Q: What does r2SCAN give for the Sc-Ga-Al compound Sc2GaAl in P4/mmm, No. 123?
A: The mean interband ε2 from 800 to 2500 nm is 24.

Q: What does r2SCAN give for the Cu-Ag-Au compound CuAgAu3 in C2/m, No. 12?
A: The mean interband ε2 from 800 to 2500 nm is 21.

Q: What does r2SCAN+rVV10 give for silver gold tin telluride (Ag2AuSnTe4) in I-42m, No. 121?
A: The mean interband ε2 from 800 to 2500 nm is 8.7.

Q: What does r2SCAN give for the Ho-Au compound HoAu4 in I4/m, No. 87?
A: The mean interband ε2 from 800 to 2500 nm is 26.

Q: What does r2SCAN give for the Nb-Ir-In compound Nb4Ir5In in P4/mmm, No. 123?
A: The mean interband ε2 from 800 to 2500 nm is 25.

Q: What does r2SCAN give for the Mg-Pd-Au-Zn compound Mg2PdAu4Zn in P4/mmm, No. 123?
A: The mean interband ε2 from 800 to 2500 nm is 28.

Task: estimate the r2SCAN result for Ru2HfAl in P4/mmm.
Answer: mean interband ε2 from 800 to 2500 nm 10

Q: What does r2SCAN give for calcium nickel germanide (Ca3NiGe3) in C2/m, No. 12?
A: The mean interband ε2 from 800 to 2500 nm is 13.

Task: estimate the r2SCAN result for the Hf-Au compound Hf3Au4 in I4/mmm, No. 139.
Answer: mean interband ε2 from 800 to 2500 nm 17

Task: estimate the r2SCAN result for MgHfNiPt in F-43m.
Answer: mean interband ε2 from 800 to 2500 nm 50

Q: What does r2SCAN give for the Ti-Co-Al compound Ti2Co4Al3 in P-3m1, No. 164?
A: The mean interband ε2 from 800 to 2500 nm is 21.

Task: estimate the r2SCAN result for the Au-Ag-In compound Au2AgIn in Pmmn, No. 59.
Answer: mean interband ε2 from 800 to 2500 nm 24

Q: What does r2SCAN give for the V-Fe-Ru compound V4FeRu in P4/mmm, No. 123?
A: The mean interband ε2 from 800 to 2500 nm is 50.

Task: estimate the r2SCAN result for titanium palladium silicide (TiPdSi) in P21/m, No. 11.
Answer: mean interband ε2 from 800 to 2500 nm 31

Q: What does r2SCAN give for the La-Au-Ga-Sn compound La2Au4GaSn3 in P-4m2, No. 115?
A: The mean interband ε2 from 800 to 2500 nm is 24.

Q: What does r2SCAN give for the Ta-Co compound TaCo in Pnma, No. 62?
A: The mean interband ε2 from 800 to 2500 nm is 39.

Q: What does r2SCAN give for Ti3GeC in Cmcm, No. 63?
A: The mean interband ε2 from 800 to 2500 nm is 22.

Q: What does r2SCAN give for ThB2C in R-3m, No. 166?
A: The mean interband ε2 from 800 to 2500 nm is 16.

Task: estimate the r2SCAN result for vanadium gallium nitride (V2GaN) in R3m, No. 160.
Answer: mean interband ε2 from 800 to 2500 nm 33

Q: What does r2SCAN give for MgMnGe in P4/nmm?
A: The mean interband ε2 from 800 to 2500 nm is 11.

Q: What does r2SCAN give for tungsten aluminum germanide (WAlGe) in F222, No. 22?
A: The mean interband ε2 from 800 to 2500 nm is 8.1.

Q: What does r2SCAN give for Y2ScGe2 in P4/mbm?
A: The mean interband ε2 from 800 to 2500 nm is 18.

Q: What does r2SCAN give for Ca3Pt7Au2 in R-3m?
A: The mean interband ε2 from 800 to 2500 nm is 42.

Task: estimate the r2SCAN result for Ca2Zn3Al4Sn in P-4m2.
Answer: mean interband ε2 from 800 to 2500 nm 24